Calculated properties

Formula & System & Functional & Remark & Vertical transition level relative to the a-InGa3Zn2O8 valence band maximum, q = +2 → +1 [eV] & Energy gained by relaxing the defect in charge state +1 from the geometry of charge state +2 [eV] & ΔQ (+2/+1) [amu^½ Å] \\
\hline
N_O near the a-Al2O3/a-InGa3Zn2O8 interface & 0.7 Å deep in the a-Al2O3 layer measured from interface 1, bonded to 3 Al & HSE06 hybrid DFT & one site in one model; a metastable level; includes a wider rearrangement of the stack; not converged with the cell's size; this method missed its lab check; includes rebonding & 3.03 & 1.98 & 4.7 \\